First-principles data

crystal, symmetry, case, method, mean ε_trans [%]
InBSb2, P-4m2, -1.5% uniaxial strain along [001], r²SCAN, 0.484
CrSi2-type tantalum digermanide, -, +1.5% uniaxial strain along [0001], GGA-PBEsol, -0.274
CaGaAl₂As, #156, -3% uniaxial strain along [0001], GGA-PBE, 0.720
BAl5N5P, P3m1, +2.4% uniaxial strain along [0001], LDA, -0.399
Sn₂CSi, #156, -1.2% uniaxial strain along [0001], GGA-PBE, 0.286
Ag₂BiPO₆, #146, -2.4% uniaxial strain along [0001], LDA, 0.883
MgScGaO₄, #160, +1% uniaxial strain along [0001], GGA-PBEsol, -0.288
IrPtCo₂Cu₂, #156, +1.5% uniaxial strain along [0001], GGA-PBEsol, -0.284